Calculated properties

Crystal & Symmetry & Theory & Result \\
\hline
MgV8O9 & C2/m & r2SCAN & calculated band gap 1.71 eV \\
post-aragonite strontium carbonate & - & HSE06 & net moment 0.00 μB/atom \\
LaIrIn2 & Cmcm, No. 63 & PBE & density 9.79 g/cm³; energy above competing phases -19 meV/atom; cohesive energy 4.62 eV/atom; states at Fermi level 0.53 per eV per atom \\
yttrium oxybromide & Cmcm, No. 63 & r2SCAN+D3 & volume 21.8 Å³/atom \\
InSn2Br5 & I4/mcm & HSEsol & energy of formation -0.78 eV/atom \\
BaRu2S2 & I4/mmm, No. 139 & r2SCAN & density 6.95 g/cm³; energy above competing phases 321 meV/atom; cohesive energy 4.97 eV/atom; states at Fermi level 0.68 per eV per atom \\
V2OF5 & P1, No. 1 & r2SCAN+rVV10 & density 3.70 g/cm³; energy above competing phases -4 meV/atom; cohesive energy 5.33 eV/atom \\
half-Heusler ZrPdGe & - & r2SCAN & volume 19.2 Å³/atom \\